| Formula | Case | Theory | Remark | BE(Y 3d5/2) relative to E$_{vac}$ of the surface prior to adsorption (single-line experimental calibration) [eV] |
|---|---|---|---|---|
| hydroxylated cubic bixbyite Y$_2$O$_3$(111) (3.1 bridging OH/nm²) | surface Y atom (bonded to 5 O, and to O of the adsorbate; 1.5 Å below the adsorbate-free surface's top heavy atom) beside reacted acetylacetone (enol) (split into C5H7O2 (on Y) and H (on O)), adsorption density 0.52 nm⁻² | HSE06 ΔSCF on r2SCAN+rVV10 geometries | its lab check passed, but had no case like this; its calibration, in a metal, may not carry over; other products may be lower; less sure for a transition metal in a compound | 160.44 |